Computed values

C16H17NO [Pc, No. 7] by r²SCAN+rVV10 => dNN(H–N) 1.02 angstrom, dNN(C–H) 1.08 angstrom, dNN(C–O) 1.23 angstrom, minimum C–C interatomic distance 1.38 angstrom
Sr2ZnUO6 [P21/c, No. 14] by r2SCAN meta-GGA => dNN(U–O) 2.08 angstrom, dNN(Zn–O) 2.11 angstrom, dNN(Sr–O) 2.52 angstrom
TlZnMoF6 [Imma, No. 74] by r²SCAN+U => effective electron mass in the b direction 0.78 m₀, electron mass parallel to the a-axis 3.2 m₀, me* along c 6.0 m₀
Mg5ZnIn2 [I4/mmm, No. 139] by r2SCAN meta-GGA => bare Drude plasma energy 7.85 eV, minimum unscreened ħω_p over polarizations 6.82 eV, lowest bulk plasmon energy 11.44 eV, LSPR quality factor −ε′/ε″ (λ = 633 nm) 2.3, opaque-surface solar absorptance α_sol 13 %, T_vis of a 10 nm film 18 %
NSe2Cl3 [P21/c, No. 14] by r²SCAN+rVV10 => 2p-projected electron count per N site in the occupied bands 3.4, centroid of the occupied N 2p PDOS (E_VBM = 0) -3.86 eV, 4p-projected electron count per Se site in the occupied bands 3.0, centroid of the occupied Se 4p PDOS (E_VBM = 0) -4.04 eV, 3p-projected electron count per Cl site in the occupied bands 5.3, centroid of the occupied Cl 3p PDOS (E_VBM = 0) -2.34 eV
SrCu2Sn [R-3m] by r2SCAN meta-GGA => perceptual lightness L* 80, CIE a* 0.00, CIELAB yellow-blue coordinate b* 18, C* value in CIELAB color space 18
V2AsN [P63/mmc] by r2SCAN meta-GGA => resistivity–mean free path product along the worst axis 17.7 ×10⁻¹⁶ Ω m²
Y10Bi3Sb3 [P-62m, No. 189], 121Sb Mössbauer spectrum by r²SCAN+rVV10 => Sb IS vs. InSb 1.65 mm/s, Sb quadrupole coupling constant -2.77 mm/s, Vzz(Sb) 6.32 ×10²¹ V/m², asymmetry parameter of the electric field gradient at Sb 0.26
GdNbO4 [C2/c] by r2SCAN meta-GGA => 5d-projected electron count per Gd site in the occupied bands 1.1, centroid of the occupied Gd 5d PDOS (E_VBM = 0) -2.82 eV, 4f-projected electron count per Gd site in the occupied bands 7.1, centroid of the occupied Gd 4f PDOS (E_VBM = 0) -2.05 eV, 4d-projected electron count per Nb site in the occupied bands 2.6, centroid of the occupied Nb 4d PDOS (E_VBM = 0) -3.37 eV
HfZr2Rh [P4/mmm, No. 123] by r2SCAN meta-GGA => resistivity–mean free path product along the worst axis 12.3 ×10⁻¹⁶ Ω m²
VWCr [I4mm, No. 107] by r2SCAN meta-GGA => interband ε2 averaged over 800–2500 nm 45
Sr2Pt4AuGe3 [P-4m2, No. 115] by r2SCAN meta-GGA => plasma energy ħω_p 4.42 eV, Fermi-surface rms average of vF 5.81 ×10⁵ m/s, ρλ 15.2 ×10⁻¹⁶ Ω m², smallest intraband plasma frequency 3.04 eV, largest principal plasma frequency 4.97 eV, ρλ product along the best axis 12.1 ×10⁻¹⁶ Ω m²
C5H7Br3N2 [P21/c, No. 14] by r²SCAN+rVV10 => 2p-projected electron count per C site in the occupied bands 2.7, centroid of the occupied C 2p PDOS (E_VBM = 0) -5.52 eV, 1s-projected electron count per H site in the occupied bands 0.6, centroid of the occupied H 1s PDOS (E_VBM = 0) -5.63 eV, 2p-projected electron count per N site in the occupied bands 3.2, centroid of the occupied N 2p PDOS (E_VBM = 0) -6.56 eV
MnFe3Sb2(PO4)6 [P1] by HSE06 hybrid DFT => calculated E_gap 3.42 eV
C2H3MnN9O [P21/c, No. 14] by r²SCAN+rVV10 => 3d-projected electron count per Mn site in the occupied bands 5.2, centroid of the occupied Mn 3d PDOS (E_VBM = 0) -1.78 eV, 2p-projected electron count per C site in the occupied bands 1.8, centroid of the occupied C 2p PDOS (E_VBM = 0) -6.51 eV, 2p-projected electron count per O site in the occupied bands 5.1, centroid of the occupied O 2p PDOS (E_VBM = 0) -4.99 eV
BaSr2SbN [P4/mmm] by r²SCAN+rVV10 => perceptual lightness L* 62, CIE a* 0.00, CIELAB yellow-blue coordinate b* -1, C* value in CIELAB color space 1
Na3Pu2ZrS6 [C2/m, No. 12] by r2SCAN meta-GGA => plasma energy ħω_p 0.71 eV, Fermi-surface rms average of vF 1.19 ×10⁵ m/s, ρλ 133 ×10⁻¹⁶ Ω m², smallest intraband plasma frequency 0.42 eV, largest principal plasma frequency 0.88 eV, ρλ product along the best axis 81.3 ×10⁻¹⁶ Ω m²
HfRuGe [P-62m, No. 189] by r2SCAN meta-GGA => C11 339 GPa, C12 136 GPa, C13 142 GPa, C33 306 GPa, C44 110 GPa
IrZn2 [Cmcm, No. 63] by r2SCAN meta-GGA => average Bader volume per Ir atom 19.1 Å^3, average Bader volume per Zn atom 10.9 Å^3
Ti2PdSi2 [C2/m, No. 12] by r2SCAN meta-GGA => atomic volume 15.0 Å³/atom
LuScO3 (lutetium scandium oxide) [P63cm, No. 185] by r2SCAN meta-GGA => B0 168 GPa
AgGa5Se8 [C2, No. 5] by r²SCAN+SOC => VB split-off energy 0.21 eV, spin splitting ΔEVB 0.00 meV, valence-band linear Rashba/Dresselhaus spin-splitting coefficient 0.08 eV Å, spin splitting of the conduction band 0.00 meV, CB spin-splitting coefficient α 0.10 eV Å
ZnNiF6 [R-3, No. 148] by r²SCAN+U => shear modulus 36.7 GPa, Young's modulus E 87.6 GPa, Poisson's ratio 0.20, ρ 4.47 g/cm^3, K 43.5 GPa, A^U 2.2
CaRhIrP2 [P3221, No. 154] by r2SCAN meta-GGA => E_hull 0.0 meV atom⁻¹, cohesive energy (E_coh) 5.36 eV atom⁻¹, ρ 7.44 g/cm^3, formation energy per atom including spin-orbit coupling -1.065 eV atom⁻¹